First-principles data

crystal; functional; remark; energy barrier E_b for crossing the membrane from the physisorption well [eV]
one NO molecule on free-standing graphene with a six-atom hole (one ring) whose 6 rim atoms each carry one H; HSE06-D3(BJ) on r2SCAN+rVV10 geometries; "r2SCAN+rVV10 missed its lab check on the few such cases measured; a lower site may be missing; partly strain, at r2SCAN+rVV10's lattice constant"; 1.67